Simulation summary

crystal  system  theory  remark  result
dissociation of adsorbed CH2NH2 into adsorbed CH2 and NH2 on the Si-terminated C54 TiSi2(111) surface  -  harmonic transition-state theory on rev-vdW-DF2  this method missed its lab check on barriers  base-10 logarithm of the forward reaction rate constant in s⁻¹ at 200 °C 1.8; base-10 logarithm of the forward reaction rate constant in s⁻¹ at 300 °C 3.8; base-10 logarithm of the forward reaction rate constant in s⁻¹ at 400 °C 5.3; log₁₀(k_−1/s⁻¹), reverse step, per site with θ = 1 for each reacting adsorbate, T = 300 °C -1.8
surface reaction HI_ad → H_ad + I_ad on the mixed Ru–Si termination of RuSi(110) (structure type CsCl)  -  harmonic transition-state theory on r²SCAN+rVV10//rev-vdW-DF2  the same calculation in rev-vdW-DF2 missed its lab check on barriers; the saddle is mainly another motion than the bond's breaking  base-10 logarithm of the forward reaction rate constant in s⁻¹ at 200 °C 11.8; base-10 logarithm of the forward reaction rate constant in s⁻¹ at 300 °C 11.9; base-10 logarithm of the forward reaction rate constant in s⁻¹ at 400 °C 12.0; log₁₀(k_−1/s⁻¹), reverse step, per site with θ = 1 for each reacting adsorbate, T = 300 °C 0.7; log10 of the reaction probability per gas-surface collision at 300 °C 0.0
decomposition of surface-bound CH3CHC to surface-bound CH2CHC and hydrogen adatom on Ru(0001)  -  harmonic transition-state theory on r²SCAN+rVV10//rev-vdW-DF2  the same calculation in rev-vdW-DF2 missed its lab check on barriers  base-10 logarithm of the forward reaction rate constant in s⁻¹ at 200 °C 6.7; base-10 logarithm of the forward reaction rate constant in s⁻¹ at 300 °C 7.8; base-10 logarithm of the forward reaction rate constant in s⁻¹ at 400 °C 8.5; log₁₀(k_−1/s⁻¹), reverse step, per site with θ = 1 for each reacting adsorbate, T = 300 °C 4.6
reaction Mo((CH3)3CN)2(N(CH3)2)2* → Mo(CH3C(CH2)(CH3)N)((CH3)3CN)(N(CH3)2)2* + H* on Mo(321)  -  harmonic transition-state theory on r²SCAN+rVV10//rev-vdW-DF2  the same calculation in rev-vdW-DF2 missed its lab check on barriers  base-10 logarithm of the forward reaction rate constant in s⁻¹ at 200 °C 8.0; base-10 logarithm of the forward reaction rate constant in s⁻¹ at 300 °C 8.9; base-10 logarithm of the forward reaction rate constant in s⁻¹ at 400 °C 9.5; log₁₀(k_−1/s⁻¹), reverse step, per site with θ = 1 for each reacting adsorbate, T = 300 °C -3.0; log10 of the reaction probability per gas-surface collision at 300 °C 0.0
N2* → 2 N* on the Al-terminated (110) surface of Al3Ta  -  harmonic transition-state theory on r²SCAN+rVV10//rev-vdW-DF2  the same calculation in rev-vdW-DF2 missed its lab check on barriers  base-10 logarithm of the forward reaction rate constant in s⁻¹ at 200 °C 11.2; base-10 logarithm of the forward reaction rate constant in s⁻¹ at 300 °C 11.6; base-10 logarithm of the forward reaction rate constant in s⁻¹ at 400 °C 11.8; log₁₀(k_−1/s⁻¹), reverse step, per site with θ = 1 for each reacting adsorbate, T = 300 °C -3.1; log10 of the reaction probability per gas-surface collision at 300 °C -5.2
dissociation of adsorbed Ti(C2H4)(CH3)Cl2 into adsorbed Ti(CH3)Cl2 and C2H4 on the Al-terminated Al3Ti(110) surface  -  harmonic transition-state theory on rev-vdW-DF2  this method missed its lab check on barriers  base-10 logarithm of the forward reaction rate constant in s⁻¹ at 200 °C 7.6; base-10 logarithm of the forward reaction rate constant in s⁻¹ at 300 °C 8.7; base-10 logarithm of the forward reaction rate constant in s⁻¹ at 400 °C 9.4; log₁₀(k_−1/s⁻¹), reverse step, per site with θ = 1 for each reacting adsorbate, T = 300 °C 12.1
reaction Ir(EtCp)(chd)* → Ir(cyclo[C(CHCH3)CHCHCHCH])(chd)* + H* on Ir(211) precovered with 7.7 O per nm²  1.82 nm² cell, chd: 1,3-cyclohexadiene  harmonic transition-state theory on r²SCAN+rVV10//rev-vdW-DF2  the same calculation in rev-vdW-DF2 missed its lab check on clean surfaces' barriers; DFT didn't follow the whole path; may be too fast, as any rise to the separated fragments isn't counted  base-10 logarithm of the forward reaction rate constant in s⁻¹ at 200 °C 11.2; base-10 logarithm of the forward reaction rate constant in s⁻¹ at 300 °C 11.1; base-10 logarithm of the forward reaction rate constant in s⁻¹ at 400 °C 11.0; log10 of the probability of reaction per impinging gas molecule at 300 °C, provided the layer does not block it 0.0
surface reaction Al(CH3)2(ads) + WBr5(ads) → Al(CH3)2Br(ads) + WBr4(ads) on W(110)  -  harmonic transition-state theory on rev-vdW-DF2  this method missed its lab check on barriers; close to its periodic image, so may depend on the cell's size; only an estimate, as no saddle converged; a reactant or product has no intact minimum  log10 of the forward rate constant in site⁻¹ s⁻¹ at 200 °C and unit coverages 13.0; log10 of the forward rate constant in site⁻¹ s⁻¹ at 300 °C and unit coverages 13.1; log10 of the forward rate constant in site⁻¹ s⁻¹ at 400 °C and unit coverages 13.1
the reaction H2* + Br* → HBr* + H* on Si-terminated tetragonal WSi2(112)  -  harmonic transition-state theory on rev-vdW-DF2  this method missed its lab check on barriers  log10 of the forward rate constant in site⁻¹ s⁻¹ at 200 °C and unit coverages -1.1; log10 of the forward rate constant in site⁻¹ s⁻¹ at 300 °C and unit coverages 0.7; log10 of the forward rate constant in site⁻¹ s⁻¹ at 400 °C and unit coverages 1.9; log₁₀(k_−1/s⁻¹), reverse step, per site with θ = 1 for each reacting adsorbate, T = 300 °C 10.2
surface dissociation step CH3CH* + * → CH2CH* + H* on Al/Sc-terminated Al3Sc(111)  -  harmonic transition-state theory on RPBE//rev-vdW-DF2  -  base-10 logarithm of the forward reaction rate constant in s⁻¹ at 200 °C 2.3; base-10 logarithm of the forward reaction rate constant in s⁻¹ at 300 °C 4.2; base-10 logarithm of the forward reaction rate constant in s⁻¹ at 400 °C 5.6; log₁₀(k_−1/s⁻¹), reverse step, per site with θ = 1 for each reacting adsorbate, T = 300 °C 9.2
MoO(OH)Br2(a) + H(a) → MoOBr2(a) + H2O(a) on Mo3Si(110) (Si-terminated)  -  harmonic transition-state theory on rev-vdW-DF2  this method missed its lab check on barriers  log10 of the forward rate constant in site⁻¹ s⁻¹ at 200 °C and unit coverages -2.4; log10 of the forward rate constant in site⁻¹ s⁻¹ at 300 °C and unit coverages 0.5; log10 of the forward rate constant in site⁻¹ s⁻¹ at 400 °C and unit coverages 2.5; log₁₀(k_−1/s⁻¹), reverse step, per site with θ = 1 for each reacting adsorbate, T = 300 °C 2.1
the reaction BH3* → BH2* + H* on Rh(111) precovered with 1.3 acac per nm²  1.57 nm² cell, acac: acetylacetonate  harmonic transition-state theory on optB88-vdW//rev-vdW-DF2  the same calculation in rev-vdW-DF2 missed its lab check on clean surfaces' barriers  base-10 logarithm of the forward reaction rate constant in s⁻¹ at 200 °C 13.0; base-10 logarithm of the forward reaction rate constant in s⁻¹ at 300 °C 13.1; base-10 logarithm of the forward reaction rate constant in s⁻¹ at 400 °C 13.1
MoO(NH)* → Mo(OH)N* on the Mo/N-terminated β-Mo2N(001) surface  -  harmonic transition-state theory on RPBE//rev-vdW-DF2  -  base-10 logarithm of the forward reaction rate constant in s⁻¹ at 200 °C -14.5; base-10 logarithm of the forward reaction rate constant in s⁻¹ at 300 °C -9.6; base-10 logarithm of the forward reaction rate constant in s⁻¹ at 400 °C -6.2; log10 k_b(300 °C) in s⁻¹, backward reaction -3.2
the reaction NiCp2* → Ni(cyclo[CCHCHCHCH])(Cp)* + H* on Ni/Si-terminated NiSi(111) precovered with 2.6 Si per nm²  1.54 nm² cell  harmonic transition-state theory on RPBE//rev-vdW-DF2  may be too fast, as any rise to the separated fragments isn't counted  base-10 logarithm of the forward reaction rate constant in s⁻¹ at 200 °C 3.1; base-10 logarithm of the forward reaction rate constant in s⁻¹ at 300 °C 5.0; base-10 logarithm of the forward reaction rate constant in s⁻¹ at 400 °C 6.4; log10 of the reaction probability per gas-surface collision at 300 °C -10.5
surface dissociation step CH3CCHC(CH3)O* + * → CH3CCHCCH3* + O* on Al/Ni-terminated NiAl(110)  -  harmonic transition-state theory on RPBE//rev-vdW-DF2  -  base-10 logarithm of the forward reaction rate constant in s⁻¹ at 200 °C 9.1; base-10 logarithm of the forward reaction rate constant in s⁻¹ at 300 °C 9.9; base-10 logarithm of the forward reaction rate constant in s⁻¹ at 400 °C 10.4; log₁₀(k_−1/s⁻¹), reverse step, per site with θ = 1 for each reacting adsorbate, T = 300 °C 6.5
bond scission in SiCl2I* yielding SiCl2* + I* on hexagonal MoSi2(10-11) terminated by Si atoms  -  harmonic transition-state theory on rev-vdW-DF2  this method missed its lab check on barriers; the surface itself rearranges  base-10 logarithm of the forward reaction rate constant in s⁻¹ at 200 °C 11.7; base-10 logarithm of the forward reaction rate constant in s⁻¹ at 300 °C 11.9; base-10 logarithm of the forward reaction rate constant in s⁻¹ at 400 °C 12.0; log₁₀(k_−1/s⁻¹), reverse step, per site with θ = 1 for each reacting adsorbate, T = 300 °C 4.7
dissociation of CH3NH2* into CH3NH* and H* on N-terminated ε-TaN(10-11)  -  harmonic transition-state theory on optB88-vdW//rev-vdW-DF2  the same calculation in rev-vdW-DF2 missed its lab check on barriers  base-10 logarithm of the forward reaction rate constant in s⁻¹ at 200 °C 5.5; base-10 logarithm of the forward reaction rate constant in s⁻¹ at 300 °C 6.8; base-10 logarithm of the forward reaction rate constant in s⁻¹ at 400 °C 7.7; log₁₀(k_−1/s⁻¹), reverse step, per site with θ = 1 for each reacting adsorbate, T = 300 °C -3.8; log10 of the reaction probability per gas-surface collision at 300 °C 0.0
decomposition of surface-bound CH3CHCH to surface-bound CH3CCH and hydrogen adatom on Cu(111)  -  harmonic transition-state theory on RPBE//rev-vdW-DF2  -  base-10 logarithm of the forward reaction rate constant in s⁻¹ at 200 °C 3.0; base-10 logarithm of the forward reaction rate constant in s⁻¹ at 300 °C 4.7; base-10 logarithm of the forward reaction rate constant in s⁻¹ at 400 °C 5.9; log₁₀(k_−1/s⁻¹), reverse step, per site with θ = 1 for each reacting adsorbate, T = 300 °C 6.4
dissociation of adsorbed Nb(CH3)3Cl2 into adsorbed Nb(CH3)2Cl2 and CH3 on the Si-terminated NbSi2(10-12) surface  -  harmonic transition-state theory on rev-vdW-DF2  this method missed its lab check on barriers  base-10 logarithm of the forward reaction rate constant in s⁻¹ at 200 °C 11.4; base-10 logarithm of the forward reaction rate constant in s⁻¹ at 300 °C 11.7; base-10 logarithm of the forward reaction rate constant in s⁻¹ at 400 °C 11.9; log10 of the reaction probability per gas-surface collision at 300 °C 0.0
AlH(CH3)2F* + TiF3* -> Al(CH3)2F* + TiHF3* on γ-TiAl(110) with Al termination  -  harmonic transition-state theory on r²SCAN+rVV10//rev-vdW-DF2  the same calculation in rev-vdW-DF2 missed its lab check on barriers; the energy of spin polarization is rev-vdW-DF2's; a lower minimum lies just before the saddle; the slab's lower magnetic state isn't used  log10 of the forward rate constant in site⁻¹ s⁻¹ at 200 °C and unit coverages 13.0; log10 of the forward rate constant in site⁻¹ s⁻¹ at 300 °C and unit coverages 13.1; log10 of the forward rate constant in site⁻¹ s⁻¹ at 400 °C and unit coverages 13.1
surface dissociation step SiCl4* + * → SiCl3* + Cl* on Co/Si-terminated CoSi2(110)  -  harmonic transition-state theory on rev-vdW-DF2  this method missed its lab check on barriers; the saddle is mainly another motion than the bond's breaking  base-10 logarithm of the forward reaction rate constant in s⁻¹ at 200 °C 7.2; base-10 logarithm of the forward reaction rate constant in s⁻¹ at 300 °C 8.1; base-10 logarithm of the forward reaction rate constant in s⁻¹ at 400 °C 8.7; log₁₀(k_−1/s⁻¹), reverse step, per site with θ = 1 for each reacting adsorbate, T = 300 °C -0.5; log10 of the reaction probability per gas-surface collision at 300 °C -4.3